compound & space group & system & method & CBM effective mass [m0] \\
\hline
PbSiCS & R3m & sheet, 2 layers & PBEsol+D3 & 0.24 \\